{"formula": "non-crystalline In–Ga–Zn oxide with [In]:[Ga]:[Zn] = 1:4:1", "case": "Ga atom (bonded to 4 O; 3.39 Å from the defect) at an O vacancy (charge +2; the missing O was bonded to 1 In and 2 Ga; nearest metals Ga at 2.6 Å, In at 2.6 Å, Ga at 2.8 Å, Ga at 3.0 Å and Ga at 3.2 Å)", "xc": "r2SCAN meta-GGA", "remark": "such values missed their lab check; a learned potential made the glass", "⁷¹Ga QCC (C_Q) [MHz]": 15.8, "η (EFG)": 0.32}
{"formula": "amorphous Ga₂O₃", "case": "Ga atom (bonded to 4 O; 3.17 Å from the defect) at an O vacancy (charge 0; the missing O was bonded to 3 Ga; nearest metals Ga at 1.6 Å, Ga at 1.7 Å, Ga at 1.8 Å, Ga at 3.2 Å and Ga at 3.4 Å)", "xc": "LAK on r2SCAN geometries", "remark": "such values missed their lab check; a learned potential made the glass; the sign means little, as η is near 1", "⁷¹Ga QCC (C_Q) [MHz]": 15.0}
{"formula": "amorphous In-Ga oxide (In:Ga = 1:2)", "case": "Ga atom (bonded to 4 O at 1.81 to 1.91 Å), defect-free, quenched sample 5", "xc": "HSE06 on r2SCAN geometries", "remark": "such values missed their lab check; a learned potential made the glass", "⁷¹Ga QCC (C_Q) [MHz]": 24.4}
{"formula": "amorphous In-Ga-Zn oxide (In:Ga:Zn = 3:2:1)", "case": "Ga atom (bonded to 4 O; 3.05 Å from the defect) at interstitial H (charge -1; as H on metal; nearest metals In at 1.8 Å, Ga at 2.0 Å, Zn at 2.0 Å, Ga at 2.8 Å and Ga at 3.1 Å)", "xc": "HSE06 on r2SCAN geometries", "remark": "such values missed their lab check; a learned potential made the glass; usually not the lowest form at this charge; the sign means little, as η is near 1", "⁷¹Ga QCC (C_Q) [MHz]": -20.6}
{"formula": "amorphous oxide of Ga and Zn in the atomic ratio 2:1", "case": "Ga atom (bonded to 4 O at 1.82 to 1.86 Å) (the 3rd highest in coupling of 4 such), non-defective cell, melt-quench realization 8", "xc": "HSE06 on r2SCAN geometries", "remark": "such values missed their lab check; a learned potential made the glass; the sign means little, as η is near 1", "⁷¹Ga QCC (C_Q) [MHz]": -11.5}
{"formula": "amorphous oxide of In and Ga in the atomic ratio 1:5", "case": "Ga atom (bonded to 4 O; 1.62 Å from the defect) at an O vacancy with one H 3.2 Å away (charge -1; as H on metal; the missing O was bonded to 3 Ga; the metals nearest to the vacant site are Ga at 1.6 Å, In at 1.8 Å, Ga at 2.1 Å, Ga at 3.1 Å and Ga at 3.4 Å)", "xc": "r2SCAN meta-GGA", "remark": "such values missed their lab check; a learned potential made the glass; metals trap two of the electrons, and in HSE06 such forms are almost never as stable as charge +1", "⁷¹Ga QCC (C_Q) [MHz]": -21.2, "η (EFG)": 0.56}
{"formula": "amorphous oxide of Ga and Zn in the atomic ratio 5:1", "case": "Ga atom (bonded to 4 O; 3.67 Å from the defect) at an O vacancy (charge 0; the missing O was bonded to 3 Ga; nearest metals Ga at 1.6 Å, Ga at 1.7 Å, Ga at 2.3 Å, Ga at 3.2 Å and Ga at 3.3 Å)", "xc": "r2SCAN meta-GGA", "remark": "such values missed their lab check; a learned potential made the glass; includes a lasting rearrangement of the glass", "⁷¹Ga QCC (C_Q) [MHz]": -26.7, "η (EFG)": 0.36}
{"formula": "non-crystalline In–Ga–Zn oxide with [In]:[Ga]:[Zn] = 2:3:1", "case": "Ga atom (bonded to 5 O at 1.85 to 1.99 Å), non-defective cell, melt-quench realization 4", "xc": "r2SCAN meta-GGA", "remark": "such values missed their lab check; a learned potential made the glass; the sign means little, as η is near 1", "⁷¹Ga QCC (C_Q) [MHz]": -7.1, "η (EFG)": 0.92}
{"formula": "amorphous oxide of In and Ga in the atomic ratio 2:1", "case": "Ga atom (bonded to 5 O; 3.81 Å from the defect) at an O vacancy holding one H (charge +1; as H on metal; the missing O was bonded to 4 In; nearest metals In at 2.0 Å, In at 2.2 Å, In at 2.3 Å, In at 2.6 Å and In at 3.6 Å)", "xc": "HSE06 on r2SCAN geometries", "remark": "such values missed their lab check; a learned potential made the glass; the sign means little, as η is near 1", "⁷¹Ga QCC (C_Q) [MHz]": -7.3}
{"formula": "amorphous oxide of Ga and Zn in the atomic ratio 1:2", "case": "Ga atom (bonded to 5 O; 3.68 Å from the defect) at interstitial H (charge +1; as a hydroxyl; nearest metals Zn at 2.3 Å, Zn at 2.5 Å, Ga at 2.6 Å, Zn at 2.8 Å and Ga at 2.9 Å)", "xc": "HSE06 on r2SCAN geometries", "remark": "such values missed their lab check; a learned potential made the glass; includes a lasting rearrangement of the glass", "⁷¹Ga QCC (C_Q) [MHz]": -26.9}
{"formula": "amorphous oxide of In and Ga in the atomic ratio 1:1", "case": "Ga atom (bonded to 5 O at 1.90 to 1.99 Å), non-defective cell, melt-quench realization 7", "xc": "HSE06 on r2SCAN geometries", "remark": "such values missed their lab check; a learned potential made the glass", "⁷¹Ga QCC (C_Q) [MHz]": 20.5}
{"formula": "amorphous InGaZnO₄", "case": "Ga atom (bonded to 5 O; 3.96 Å from the defect) at an O vacancy with one H 4.0 Å away (charge -1; as H on metal; the missing O was bonded to 1 In, 1 Ga and 1 Zn; the metals nearest to the vacant site are Ga at 1.4 Å, In at 1.7 Å, Zn at 2.2 Å, Zn at 3.3 Å and In at 3.5 Å)", "xc": "r2SCAN meta-GGA", "remark": "such values missed their lab check; a learned potential made the glass; metals trap two of the electrons, and in HSE06 such forms are almost never as stable as charge +1", "⁷¹Ga QCC (C_Q) [MHz]": -9.9, "η (EFG)": 0.41}
{"formula": "non-crystalline In–Ga–Zn oxide with [In]:[Ga]:[Zn] = 1:2:1", "case": "Ga atom (bonded to 4 O; 2.88 Å from the defect) at interstitial H (charge -1; as H on metal; nearest metals Ga at 1.6 Å, Ga at 2.7 Å, Ga at 2.9 Å, Zn at 3.2 Å and Zn at 3.4 Å)", "xc": "r2SCAN meta-GGA", "remark": "such values missed their lab check; a learned potential made the glass; usually not the lowest form at this charge", "⁷¹Ga QCC (C_Q) [MHz]": 18.8, "η (EFG)": 0.19}